Simulation summary

r²SCAN ΔSCF on r²SCAN+rVV10 geometries run on pristine TiN(100), C atom (bonded to 3 H and Si; one of 3 alike) of intact adsorbed SiMe3(NMe2), coverage 0.86 per nm² (remark: not checked against measurements; the hole is probably overscreened in this small cell) finished: C 1s core-electron binding energy shift (ΔCEBE) from C with 3 H and one Si as bonded neighbours in an isolated DMATMS molecule, adsorbate-free work function added = -1.26 eV, core-hole screening contribution to the C 1s BE shift with respect to C bonded to 3 H and one Si in the free Me3SiNMe2 molecule, with the pre-adsorption work function added = -2.14 eV
harmonic transition-state theory on rev-vdW-DF2 run on SiFCH3* dissociation into CH3* and SiF* on the Ni/Si-terminated NiSi(111) surface (remark: this method missed its lab check on barriers) finished: log10 kf(200 °C) in s⁻¹ = 2.3, log10 kf(300 °C) in s⁻¹ = 4.0, log10 kf(400 °C) in s⁻¹ = 5.2, log10 of the reverse rate constant in s⁻¹ at 300 °C, per site at unit coverages = -2.1
r²SCAN on r²SCAN+rVV10 geometries run on p-OSG (SiCOH) with 2 CH3 per 3 Si (cell composition Si27C18O45H54), one HCl molecule (remark: not checked against measurements; the glass is a bond-switching model; in some cells a lower path may be missing, or the top is approximate, as no saddle converged, or the gas only turns or shifts at the saddle) finished: overall permeation barrier along the optimal minimum-energy path (MEP) through the glass, referenced to the isolated gas species (5-cell median) = -0.09 eV, median diffusion barrier over 5 cells (highest point on the lowest-barrier path through the glass, relative to the lowest-energy site) = 0.17 eV
r²SCAN+rVV10 run on initially uncovered monoclinic-phase ZrO2 (-111) facet following adsorption of 0.8 HCl per square nanometre, 1.33 nm² cell (remark: from a provisional projection) finished: bond-averaged Cl-Zr ICOHP for added Cl atoms with Zr coordination number 1 = -3.35 eV, mean ICOBI per Cl–Zr bond, added Cl with 1 Zr neighbours = 0.54
RPBE on rescaled rev-vdW-DF2 geometries run on CoAl(110) slab with one Ta atom substituted at the Co site 2.1 Å below its Al/Co-terminated surface (remark: the same calculation in rev-vdW-DF2 missed its lab check on pure metals) finished: E_f(Ta_Co) vs. solid Ta and FM bulk Co = 1.32 eV
DFT (r2SCAN) run on P42/nmc tetragonal Hf0.5Zr0.5O2, Ga on 6.25% of cation sites, compensating O vacancies on 1.56% of O sites, clamped to the polar phase's (001) plane at -1% biaxial strain, in its own lowest orientation, one quasi-random Hf15Zr15Ga2O63 cell (remark: the same calculation in r2SCAN+rVV10 missed its lab check; the tetragonal cell has distorted in this method) finished: total energy difference with respect to the Pca2_1 ferroelectric film = 14.9 meV per formula unit
PW6B95-D3(BJ)//ωB97X-D3(BJ) run on exchange reaction Ti(CH3)Cl3(g) + BH3(g) → TiH(CH3)Cl2(g) + BH2Cl(g) (remark: not checked against measurements) finished: reaction enthalpy ΔHr (298 K) = 90.8 kJ mol⁻¹
r²SCAN on r²SCAN+rVV10 geometries run on methyl-terminated OSG (SiCOH) with Me/Si ≈ 0.33 (Si30C10O55H30 cell), reaction Si-O + HCl → Si-Cl + H-O of one molecule with one Si-O bond, at one 1.62 Å bond picked as typical, with the attacked Si bonded to 4 O, and the leaving O to 2 Si at an angle of 137° to the bond (remark: the same calculation in r2SCAN+rVV10 missed its lab check on reaction energies; the glass is a bond-switching model) finished: energy of reaction from the separated gas molecule and glass, negative when energetically favored = 1.32 eV
DFT (r2SCAN) run on amorphous InGaZnO4 with a low mass density of 4.75 g cm⁻³, Ga atom (bonded to 4 O; 3.20 Å from the defect) at an O vacancy holding one H (charge -1; as H on metal; the missing O was bonded to 1 In, 1 Ga and 1 Zn; nearest metals Zn at 1.6 Å, Ga at 2.0 Å, In at 2.5 Å, Ga at 3.2 Å and Zn at 3.7 Å) (remark: such values missed their lab check; a learned potential made the glass; metals trap two of the electrons, and in HSE06 such forms are almost never as stable as charge +1) finished: ⁷¹Ga quadrupolar coupling constant C_Q = 14.4 MHz, asymmetry parameter of the nuclear quadrupole interaction = 0.57
PBE0-D3(BJ)//ωB97X-D3(BJ) run on product complex of the vapor-phase ligand redistribution IrF6 + SiCl4 → IrClF5 + SiCl3F, quartet (remark: not checked against measurements; strong spin-orbit coupling is left out) finished: enthalpy minus the summed enthalpies of the isolated reactants, all at 298 K = -92.4 kJ mol⁻¹
transition-state theory on rev-vdW-DF2//r²SCAN+rVV10 run on a-SiO2 with a surface OH coverage of 4.1 per nm², reaction O-H* + Si(OH)(OtBu)3 → O-Si(OtBu)3* + H2O (Si(OH)(OtBu)3 = tris(tert-butoxy)(hydroxy)silane), 1.45 nm² cell, gas at 10 Pa (remark: this method missed its lab check on sticking probabilities; one patch of a glass that a learned potential made; the slab has a lower form; with estimated vibrations) finished: log10 of the net turnover frequency in s⁻¹ at 150 °C, neglecting competing reactions = -6.1, log10 of the net turnover frequency in s⁻¹ at 250 °C, neglecting competing reactions = -5.0, log10 of the net turnover frequency in s⁻¹ at 350 °C, neglecting competing reactions = -4.8, log10 of the net turnover frequency in s⁻¹ at 450 °C, neglecting competing reactions = -4.5
RPBE//rev-vdW-DF2 run on an adlayer of CO on Al/Sc-terminated Al3Sc(111), 1.16 nm² cell (remark: not checked against measurements; at best metastable in rev-vdW-DF2) finished: E_ads per adsorbate at 0.9 nm⁻² (average, negative = bound) = -0.79 eV, E_ads per adsorbate at 12.1 nm⁻² (average, negative = bound) = -0.16 eV, E_ads per adsorbate at 13.8 nm⁻² (average, negative = bound) = -0.09 eV
r²SCAN-D4//ωB97X-D3(BJ) run on gaseous GaOCl, name: chlorooxogallium (remark: not checked against measurements) finished: vertical ionization energy = 10.33 eV, AIE = 10.10 eV, E(neutral) − E(anion) with both at the neutral equilibrium geometry = 0.82 eV, EA_ad = 1.88 eV, anion VDE = 2.96 eV
r²SCAN+rVV10//rev-vdW-DF2 run on CH3C(C)CH3 adsorbed on Al-terminated γ-TiAl(110) (remark: the same calculation in rev-vdW-DF2 missed its lab check; the slab's lower magnetic state isn't used) finished: formation energy relative to CH4(g) and H2(g) = 3.55 eV
DFT (r2SCAN) run on interstitial H in amorphous Ga-Zn-O with an Ga/Zn atomic ratio of 1/2, charge +1, as a hydroxyl whose O is bonded to Ga at 1.94 Å, Ga at 2.03 Å, Zn at 2.10 Å, with the next O 2.35 Å from H (remark: a learned potential made the glass; this method's wavenumbers just missed their lab check) finished: O-H stretching mode frequency (harmonic) = 3607 1/cm, O-H bond length = 0.973 Å, net atomic charge of H from Bader analysis = 0.62 e
RPBE//rev-vdW-DF2 run on AlH2F adsorbate on the Al/Rh-terminated RhAl(110) facet (remark: the same calculation in rev-vdW-DF2 missed its lab check on binding energies) finished: adsorption Gibbs free energy ΔG_ads(T, p) at T = 200 °C and p = 10 Pa, harmonic approximation = -1.42 eV, adsorption Gibbs free energy ΔG_ads(T, p) at T = 300 °C and p = 10 Pa, harmonic approximation = -1.19 eV, adsorption Gibbs free energy ΔG_ads(T, p) at T = 400 °C and p = 10 Pa, harmonic approximation = -0.96 eV
r²SCAN+rVV10 run on Si(111) saturated with one H on every outermost Si atom, reaction Si-H* + MoO2Cl2 → Si-MoO2Cl* + HCl (ligand exchange on a hydrogen-ended surface), 1.15 nm² cell (remark: not checked against measurements) finished: adsorption energy before reaction (negative if bound) = -0.30 eV, reaction energy from separated reactants to separated products = 0.68 eV, ΔE_rxn from the separated reactants to the adsorbed products, prior to desorption = 0.44 eV, E_des (product) = 0.24 eV
r²SCAN+rVV10 run on α-PbO2-structured TiO2 with 1 Zn replacing Ti and 1 vacant O site for every 16 formula units, lowest arrangement found, stress-free, space group P1 (remark: not checked against measurements; the α-PbO2-type cell's phonons weren't tested) finished: average Ti bond length = 1.932 Å, Ti-site ECoN = 5.4, average Zn bond length = 2.008 Å, Zn-site ECoN = 4.9
r²SCAN+rVV10//rev-vdW-DF2 run on AlH(CH3)2 adsorbed on the CH3-precovered Al-terminated θ-CuAl2(001) surface (6.8 CH3/nm²), 1.46 nm² cell (remark: the same calculation in rev-vdW-DF2 missed its lab check on clean surfaces; the surface itself rearranges; the layer rearranges into a higher form than its reference, and a lower one may exist) finished: adsorption energy E_ads (negative = bound) = -1.19 eV, adsorption energy difference from the bare surface (positive if weaker) = 0.52 eV
ωB97M(2)//PBE0-D3(BJ) run on gas-phase reaction Al(CH2CHCH2)(N(CH3)2)2 → Al(N(CH3)2) + CH3N(CH3)CH2CHCH2 (remark: the same calculation in ωB97M-V missed its lab check on main-group barriers; the saddle lies below the separated products) finished: enthalpy of activation at 298 K for a single step = 173.5 kJ mol⁻¹
r²SCAN+rVV10 run on H-terminated 4H-SiC(11-20), neutral Ge atom on Si's site, 1.07 nm² cell (remark: its k-points omit Γ, so the gap may be too wide) finished: highest occupied level of the slab (with Ge in the top atomic layer, relative to vacuum) = -5.42 eV, lowest unoccupied level of the slab (with Ge in the top atomic layer, relative to vacuum) = -1.88 eV, highest occupied level of the slab (with Ge in the second atomic layer, relative to vacuum) = -5.44 eV, lowest unoccupied level of the slab (with Ge in the second atomic layer, relative to vacuum) = -1.90 eV
r²SCAN+rVV10 run on HfCp2Me2 adsorbed on Ru(0001), with a quarter layer of O in hcp hollows (2×2), coverage 0.99 per nm², intact (remark: not checked against measurements; at best metastable, as a reacted form is lower in r2SCAN+rVV10) finished: adsorption energy (negative if bound) = -1.74 eV
ωB97M-V/C-PCM//B3LYP-D4 with no outer waters and a literature proton hydration energy run on the aqueous equilibrium [Al(C2H3O2)(H2O)5]²⁺ ⇌ [Al(C2H3O2)(OH)(H2O)4]⁺ + H⁺, ligand, in any protonation state: acetate (remark: the same calculation in ωB97M-V/SMD missed its lab check) finished: dissociation constant (pKa, 25 °C) = -4.2
r²SCAN + Boltzmann transport run on fcc Ir(110) with one adsorbed N atom per cell, 125 Å² surface cell (remark: this method missed its lab check) finished: 1 - p (0 for a specular surface) = 0.573, direction-averaged (ρ − ρ_bulk)·d per surface of a thick film = 4.00 μΩ cm nm, dρ/d(1/t) per surface in the thick-film limit, J ∥ [1-10] = 3.10 μΩ cm nm, dρ/d(1/t) per surface in the thick-film limit, J ∥ [001] = 4.90 μΩ cm nm, diffuse-scattering cross-section of a single defect = 12.0 Å², excess ρ·t over the clean surface for a normalized defect density of 1 nm⁻² = 0.84 μΩ cm nm
TASK run on vacant O site near the boundary between non-crystalline HfO2 and non-crystalline InGa3Zn2O8, 5.0 Å into the amorphous InGa3Zn2O8 from interface 2, at a site bonded to 2 Ga + 1 In (remark: one site in one model; the glass itself may hold the carrier; a nearby site is lower; a lower state of another sort isn't counted; includes a wider rearrangement of the stack; not converged with the cell's size; a lower structure may be missing; the same calculation in HSE06 missed its lab check) finished: (+2/0) charge transition level above the VBM of amorphous InGa3Zn2O8 = 2.10 eV
PBE0-D3(BJ)/SMD//B3LYP-D4 run on Ge–O bond cleavage in Ge(OH)3-OGe(OH)3 (a cluster model of GeO2) by aqueous NH2OH attacking through its O atom, 3 further explicit waters, etchant at 1 mol/L, associative path (remark: this method missed its lab check) finished: Gibbs free energy of the product complex relative to the separated reactants at 25 °C = 18.3 kJ mol⁻¹
r²SCAN+rVV10 run on GaN (wurtzite), Dy content 8.33% of cation sites, stress-free, one quasi-random Ga44Dy4N48 cell finished: cell volume normalized per cation site = 23.57 Å^3, unit-cell c/a ratio = 1.614, mean wurtzite internal parameter u = 0.3792
DFT (r2SCAN) run on α-Al2O3 [R-3c], Hf on Al's site, net spin 1 μB at charge 0 and 0 μB at charge -1 (remark: one vibration describes it poorly; such values missed their lab check) finished: Huang–Rhys factor in charge state 0, starting from the geometry of charge state -1 = 50, effective vibrational quantum ħΩ at charge 0 along the generalized coordinate Q between charge states 0 and -1 = 43 meV, effective vibrational quantum ħΩ at charge -1 along the generalized coordinate Q between charge states 0 and -1 = 46 meV, photoluminescence linewidth at 0 K for recombination of a valence-band hole with the defect in charge state -1 = 0.65 eV
DFT (r2SCAN) run on amorphous indium gallium zinc oxide with an atomic ratio of In:Ga:Zn = 1:2:1, In atom (bonded to 5 O; 2.60 Å from the defect) at interstitial H (charge -1; as H on metal; nearest metals In at 1.8 Å, In at 2.6 Å, In at 3.2 Å, In at 3.4 Å and Ga at 3.4 Å) (remark: not checked against measurements; a learned potential made the glass; usually not the lowest form at this charge; without the cell's charged background, about 0.2 eV higher per unit of positive charge; with the core hole its sign may differ) finished: In 1s binding energy shift in the initial-state approximation, relative to the In mean in the pristine film = 0.11 eV, In 1s binding energy shift without final-state effects, relative to the same atom in the absence of the defect = 0.28 eV
scalar-relativistic CCSD(T) run on neutral Ru atom interacting with a neutral I atom in vacuum, lowest electronic state found, spin-unrestricted (remark: unlike r2SCAN's) finished: number of unpaired electrons (nα − nβ) at r = 0.45 Å = 1, number of unpaired electrons (nα − nβ) at r = 0.5 Å = 3
PBE0-D3(BJ)//ωB97X-D3(BJ) run on the gas-phase dissociation BH2Me → BHMe + H (remark: not checked against measurements) finished: bond cleavage energy at 0 K = 4.25 eV
transition-state theory with Eckart tunneling on PBE0-D3(BJ)//ωB97X-D3(BJ) run on exchange reaction MoCl5(g) + Si2H6(g) → MoHCl4(g) + SiH3SiH2Cl(g) (remark: not checked against measurements) finished: log₁₀[k∞(100 °C)/(cm³ molec⁻¹ s⁻¹)] = -20.9, log₁₀[k∞(200 °C)/(cm³ molec⁻¹ s⁻¹)] = -19.6, log₁₀[k∞(300 °C)/(cm³ molec⁻¹ s⁻¹)] = -18.7, log₁₀[k∞(400 °C)/(cm³ molec⁻¹ s⁻¹)] = -18.1